Calculated properties

| Compound | Symmetry | Functional | Result |
|---|---|---|---|
| Fe3ScGe2 | P6/mmm, #191 | r²SCAN | EFG tensor eigenvalue V_zz for Ge -12.5 ×10²¹ V/m²; quadrupole asymmetry parameter for germanium 0.00; Ge NQCC (absolute value) 59.4 MHz; Ge NQR frequency ν_NQR (highest line) 9.89 MHz |
| RbMnCr2O8 | P-1 | r²SCAN+U | EFG tensor eigenvalue V_zz for Rb -5.06 ×10²¹ V/m²; quadrupole asymmetry parameter for rubidium 0.32; Rb NQCC (absolute value) 16.3 MHz; Rb NQR frequency ν_NQR (highest line) 8.31 MHz; EFG tensor eigenvalue V_zz for Mn -2.83 ×10²¹ V/m²; quadrupole asymmetry parameter for manganese 0.11 |
| Ca2PoI2 | P-3m1, #164 | r²SCAN+rVV10 | EFG tensor eigenvalue V_zz for Ca 0.114 ×10²¹ V/m²; quadrupole asymmetry parameter for calcium 0.00; Ca NQCC (absolute value) 0.112 MHz; Ca NQR frequency ν_NQR (highest line) 0.024 MHz; EFG tensor eigenvalue V_zz for Po 1.17 ×10²¹ V/m²; quadrupole asymmetry parameter for polonium 0.00 |
| AlZn4Au3La2 | P-4m2, #115 | r²SCAN | EFG tensor eigenvalue V_zz for La 6.06 ×10²¹ V/m²; quadrupole asymmetry parameter for lanthanum 0.10; La NQCC (absolute value) 30.2 MHz; La NQR frequency ν_NQR (highest line) 6.46 MHz; EFG tensor eigenvalue V_zz for Al -2.15 ×10²¹ V/m²; quadrupole asymmetry parameter for aluminum 0.00 |
| VCaNaO4 | Cmcm, #63 | r²SCAN | EFG tensor eigenvalue V_zz for Na -0.53 ×10²¹ V/m²; quadrupole asymmetry parameter for sodium 0.47; Na NQCC (absolute value) 1.34 MHz; Na NQR frequency ν_NQR (highest line) 0.695 MHz; EFG tensor eigenvalue V_zz for Ca -5.38 ×10²¹ V/m²; quadrupole asymmetry parameter for calcium 0.63 |
| ZnHgS2 | I-42d, #122 | r²SCAN | EFG tensor eigenvalue V_zz for Zn -0.74 ×10²¹ V/m²; quadrupole asymmetry parameter for zinc 0.00; Zn NQCC (absolute value) 2.18 MHz; Zn NQR frequency ν_NQR (highest line) 0.655 MHz; EFG tensor eigenvalue V_zz for S -1.88 ×10²¹ V/m²; quadrupole asymmetry parameter for sulfur 0.37 |
| Tl5NaI6 | C2/m, #12 | r²SCAN+rVV10 | EFG tensor eigenvalue V_zz for Na 0.181 ×10²¹ V/m²; quadrupole asymmetry parameter for sodium 0.07; Na NQCC (absolute value) 0.456 MHz; Na NQR frequency ν_NQR (highest line) 0.228 MHz |
| TiRhPtZn | I-4m2 | r²SCAN | EFG tensor eigenvalue V_zz for Zn -1.02 ×10²¹ V/m²; quadrupole asymmetry parameter for zinc 0.00; Zn NQCC (absolute value) 3.02 MHz; Zn NQR frequency ν_NQR (highest line) 0.905 MHz |
| Zr3Rh2CuAl3 | P-62m | r²SCAN | EFG tensor eigenvalue V_zz for Zr 5.72 ×10²¹ V/m²; quadrupole asymmetry parameter for zirconium 0.09; Zr NQCC (absolute value) 24.4 MHz; Zr NQR frequency ν_NQR (highest line) 7.29 MHz; EFG tensor eigenvalue V_zz for Rh 17.6 ×10²¹ V/m²; quadrupole asymmetry parameter for rhodium 0.00 |
| NpRaO3 | Imma, #74 | r²SCAN+U | EFG tensor eigenvalue V_zz for Ra -9.99 ×10²¹ V/m²; quadrupole asymmetry parameter for radium 0.63 |
| ZnRh3Ca2As4 | P-4m2, #115 | r²SCAN | EFG tensor eigenvalue V_zz for Ca 0.63 ×10²¹ V/m²; quadrupole asymmetry parameter for calcium 0.95; Ca NQCC (absolute value) 0.625 MHz; Ca NQR frequency ν_NQR (highest line) 0.121 MHz; EFG tensor eigenvalue V_zz for Zn -0.28 ×10²¹ V/m²; quadrupole asymmetry parameter for zinc 0.00 |
| Ag2GdSi2 | I4/mmm, #139 | r²SCAN | EFG tensor eigenvalue V_zz for Gd 4.81 ×10²¹ V/m²; quadrupole asymmetry parameter for gadolinium 0.01; Gd NQCC (absolute value) 148 MHz; Gd NQR frequency ν_NQR (highest line) 73.9 MHz; EFG tensor eigenvalue V_zz for Ag -3.75 ×10²¹ V/m²; quadrupole asymmetry parameter for silver 0.02 |
| RhMg3La | P21/m, #11 | r²SCAN | EFG tensor eigenvalue V_zz for La 7.66 ×10²¹ V/m²; quadrupole asymmetry parameter for lanthanum 0.16; La NQCC (absolute value) 38.2 MHz; La NQR frequency ν_NQR (highest line) 8.16 MHz; EFG tensor eigenvalue V_zz for Rh 15.3 ×10²¹ V/m²; quadrupole asymmetry parameter for rhodium 0.48 |
| InPt6Mg5 | Immm, #71 | r²SCAN | EFG tensor eigenvalue V_zz for In -3.06 ×10²¹ V/m²; quadrupole asymmetry parameter for indium 0.27; In NQCC (absolute value) 57.2 MHz; In NQR frequency ν_NQR (highest line) 9.48 MHz |
| VMgBO4 | Cmcm, #63 | r²SCAN+U | EFG tensor eigenvalue V_zz for Mg -3.00 ×10²¹ V/m²; quadrupole asymmetry parameter for magnesium 0.66; Mg NQCC (absolute value) 14.4 MHz; Mg NQR frequency ν_NQR (highest line) 4.04 MHz; EFG tensor eigenvalue V_zz for V 7.21 ×10²¹ V/m²; quadrupole asymmetry parameter for vanadium 0.46 |
| ZnPtMg2 | Pmmn, #59 | r²SCAN | EFG tensor eigenvalue V_zz for Mg 0.42 ×10²¹ V/m²; quadrupole asymmetry parameter for magnesium 0.69; Mg NQCC (absolute value) 2.04 MHz; Mg NQR frequency ν_NQR (highest line) 0.569 MHz; EFG tensor eigenvalue V_zz for Zn 2.15 ×10²¹ V/m²; quadrupole asymmetry parameter for zinc 0.33 |
| MgCoSn2V3P6O24 | P1, #1 | r²SCAN+U | EFG tensor eigenvalue V_zz for Mg -2.00 ×10²¹ V/m²; quadrupole asymmetry parameter for magnesium 0.41; Mg NQCC (absolute value) 9.61 MHz; Mg NQR frequency ν_NQR (highest line) 2.80 MHz; EFG tensor eigenvalue V_zz for Co 9.01 ×10²¹ V/m²; quadrupole asymmetry parameter for cobalt 0.37 |
| Sr6As2PSe | P21/c | r²SCAN+rVV10 | EFG tensor eigenvalue V_zz for Se 5.06 ×10²¹ V/m²; quadrupole asymmetry parameter for selenium 0.99 |
| C11H7N | P21, #4 | r²SCAN+rVV10 | EFG tensor eigenvalue V_zz for N -8.03 ×10²¹ V/m²; quadrupole asymmetry parameter for nitrogen 0.17; N NQCC (absolute value) 3.97 MHz; N NQR frequency ν_NQR (highest line) 3.14 MHz |
| Y2H2S | P-3m1 | r²SCAN | EFG tensor eigenvalue V_zz for Y -0.45 ×10²¹ V/m²; quadrupole asymmetry parameter for yttrium 0.00; EFG tensor eigenvalue V_zz for H 0.06 ×10²¹ V/m²; quadrupole asymmetry parameter for hydrogen 0.00; H NQCC (absolute value) 0.0044 MHz; H NQR frequency ν_NQR (highest line) 0.0033 MHz |
| La3Sb | Pm-3m, #221 | r²SCAN+rVV10 | EFG tensor eigenvalue V_zz for La 10.6 ×10²¹ V/m²; quadrupole asymmetry parameter for lanthanum 0.00; La NQCC (absolute value) 53.0 MHz; La NQR frequency ν_NQR (highest line) 11.4 MHz; EFG tensor eigenvalue V_zz for Sb 0.00 ×10²¹ V/m² |
| K2Ce2MgSe6 | C2/m | r²SCAN+rVV10 | EFG tensor eigenvalue V_zz for Mg -0.34 ×10²¹ V/m²; quadrupole asymmetry parameter for magnesium 0.24; Mg NQCC (absolute value) 1.62 MHz; Mg NQR frequency ν_NQR (highest line) 0.482 MHz |
| Mg4NiRh5 | P4/mmm | r²SCAN | EFG tensor eigenvalue V_zz for Ni -0.60 ×10²¹ V/m²; quadrupole asymmetry parameter for nickel 0.00; Ni NQCC (absolute value) 2.36 MHz; Ni NQR frequency ν_NQR (highest line) 1.18 MHz |
| Sn2La6Te3Se | C2/m, #12 | r²SCAN+rVV10 | EFG tensor eigenvalue V_zz for Sn 1.10 ×10²¹ V/m²; quadrupole asymmetry parameter for tin 0.83; EFG tensor eigenvalue V_zz for Se -2.62 ×10²¹ V/m²; quadrupole asymmetry parameter for selenium 0.02 |
| SnLiNaF6 | P-31c, #163 | r²SCAN | EFG tensor eigenvalue V_zz for Na -0.066 ×10²¹ V/m²; quadrupole asymmetry parameter for sodium 0.00; Na NQCC (absolute value) 0.166 MHz; Na NQR frequency ν_NQR (highest line) 0.083 MHz; EFG tensor eigenvalue V_zz for Li -0.042 ×10²¹ V/m²; quadrupole asymmetry parameter for lithium 0.00 |
| chromium phosphide (CrP) | P63/mmc, #194 | r²SCAN | EFG tensor eigenvalue V_zz for Cr -3.72 ×10²¹ V/m²; quadrupole asymmetry parameter for chromium 0.60; Cr NQCC (absolute value) 13.5 MHz; Cr NQR frequency ν_NQR (highest line) 7.14 MHz; EFG tensor eigenvalue V_zz for P 0.34 ×10²¹ V/m²; quadrupole asymmetry parameter for phosphorus 0.86 |
| TiCs2Se2S | P-1, #2 | r²SCAN+rVV10 | EFG tensor eigenvalue V_zz for Ti 4.41 ×10²¹ V/m²; quadrupole asymmetry parameter for titanium 0.02; Ti NQCC (absolute value) 26.3 MHz; Ti NQR frequency ν_NQR (highest line) 5.64 MHz; EFG tensor eigenvalue V_zz for S 1.74 ×10²¹ V/m²; quadrupole asymmetry parameter for sulfur 0.97 |
| Bi4Ti5 | I4/m, #87 | r²SCAN | EFG tensor eigenvalue V_zz for Bi -26.7 ×10²¹ V/m²; quadrupole asymmetry parameter for bismuth 0.36; Bi NQCC (absolute value) 273 MHz; Bi NQR frequency ν_NQR (highest line) 44.9 MHz |
| In4Ag2Y5 | Pbam, #55 | r²SCAN | EFG tensor eigenvalue V_zz for Ag 5.01 ×10²¹ V/m²; quadrupole asymmetry parameter for silver 0.68 |
| Ga3W2V4C3 | C2/c, #15 | r²SCAN | EFG tensor eigenvalue V_zz for W 7.05 ×10²¹ V/m²; quadrupole asymmetry parameter for tungsten 0.01 |
| Sr4SnO6 | R-3c | r²SCAN | EFG tensor eigenvalue V_zz for Sn -1.06 ×10²¹ V/m²; quadrupole asymmetry parameter for tin 0.00; EFG tensor eigenvalue V_zz for O 5.60 ×10²¹ V/m²; quadrupole asymmetry parameter for oxygen 0.33; O NQCC (absolute value) 3.46 MHz; O NQR frequency ν_NQR (highest line) 1.02 MHz |
| Sr2NiRhZn6 | Fm-3m | r²SCAN | EFG tensor eigenvalue V_zz for Sr 0.00 ×10²¹ V/m²; EFG tensor eigenvalue V_zz for Ni 0.00 ×10²¹ V/m²; EFG tensor eigenvalue V_zz for Rh 0.00 ×10²¹ V/m²; EFG tensor eigenvalue V_zz for Zn -12.1 ×10²¹ V/m²; quadrupole asymmetry parameter for zinc 0.00; Zn NQCC (absolute value) 35.7 MHz |